SnS-type PbGeSSe monolayer with an upper Ge–S sublayer and a lower Pb–Se sublayer, uniform polarization reversal at fixed lattice
functional: HSE06 on r2SCAN+rVV10 geometries
remark: not checked against measurements; not at this method's own saddle
polarization switching barrier: 341.63 meV per 4-atom cell